We ran HSE06 on Bi24TcAs7S48 (P1) and found that its calculated smallest direct band-gap energy E_g,dir is 1.28 eV.
We ran r²SCAN on ScPd₅Te (P4/mmm, No. 123) and found that its elongation of the Wulff shape is 1, its flatness of the equilibrium crystal shape is 1.82, its Wulff area ratio A_{hkl}/A_total for the dominant form is 36 %, its area-weighted mean surface energy from the Wulff construction is 0.982 J/m², its formation energy of a 5 nm nanoparticle is -0.494 eV atom⁻¹ and its sphericity of the Wulff shape is 0.89.
When NiIn8Ga7Sb16 (Fmm2) is calculated with r2SCAN+rVV10, the D_calc is 5.70 g/cm3, the formation energy with respect to competing phases is 65 meV atom⁻¹, the cohesive energy of the solid is 3.02 eV atom⁻¹ and the DOS(E_F) is 0.10 per eV per atom.
When Zr4Cu2N (Fd-3m) is calculated with r²SCAN, the largest atomic magnetic moment is 0.11 μB, the magnetization is 0.10 T, the spin polarization ratio at the Fermi energy (absolute value) is 20 % and the energy by which FM order is favored over the best competing order is 6 meV per magnetic atom.
When ThRu₃Si₂ (P6/mmm, No. 191) is calculated with r2SCAN+rVV10, the cell volume per atom is 16.2 Å3/atom.
When Cu₃Pd₁₃S₇ (R3m, No. 160) is calculated with r²SCAN, the D_calc is 8.44 g/cm3, the formation energy with respect to competing phases is 1 meV atom⁻¹, the cohesive energy of the solid is 4.05 eV atom⁻¹ and the DOS(E_F) is 0.21 per eV per atom.
When Ti₅Co₂Zn₄ (Pbam, No. 55) is calculated with r²SCAN, the calculated electronic band gap is 0.00 eV.
When V₄C₃H (R3̄m, No. 166) is calculated with r²SCAN, the D_calc is 5.78 g/cm3, the formation energy with respect to competing phases is 27 meV atom⁻¹, the cohesive energy of the solid is 6.05 eV atom⁻¹ and the DOS(E_F) is 0.33 per eV per atom.